tetragonal CeSF (space group P4/nmm) was studied in r2SCAN meta-GGA, where its formation energy from the elements equals -3.36 eV atom⁻¹. Within r2SCAN meta-GGA, tetragonal TlSb<sub>4</sub>F<sub>13</sub> (space group I-4) is found to have a formation energy from the elements of -2.45 eV atom⁻¹. tetragonal AuAlSe<sub>2</sub> (space group P4<sub>2</sub>/m) was studied in r2SCAN+rVV10, where its formation energy from the elements equals -0.58 eV atom⁻¹. Within r2SCAN+rVV10, PbFCl-type PbIF is found to have a formation energy from the elements of -1.69 eV atom⁻¹.